Calculated properties

## C (Fd-3m), Mo on C's site, charge -1, spin 1/2, about D2d symmetry, nucleus: Mo with 12 C at 1.86 to 2.59 Å, part of the defect and with the most spin
DFT-HSE06 results
remark: transition-metal guests' couplings missed their lab check; the orbital term is left out, and may be large
⁹⁵Mo hyperfine A-tensor eigenvalue with the smallest absolute value: 0.12 MHz
⁹⁵Mo hyperfine A-tensor eigenvalue with the middle absolute value: 70.5 MHz
principal value of A(⁹⁵Mo) largest in magnitude: 70.5 MHz
core spin-polarisation contribution to A_iso(⁹⁵Mo): 13.1 MHz